Computed values

| formula | case | theory | remark | intensity-weighted average harmonic wavenumber [cm⁻¹] |
|---|---|---|---|---|
| hydroxylated α-cristobalite SiO₂(101) (single silanols, 4.9 OH/nm²) | band of the O-H stretch of weakly hydrogen-bonded OH bonded to Si (the higher in wavenumber of 2 such; 2 modes per cell) at the reacting site before the step Zr-O-H* + HfCl4 → Zr-O-HfCl3* + HCl (earlier: ZrCl4 binds at O-H and loses Cl as HCl, then H2O replaces the grafted group's Cl with OH, releasing HCl (three times)), supercell cross-section 1.6 nm² | PBEsol | such values missed their lab check in r2SCAN+rVV10 | 3604 |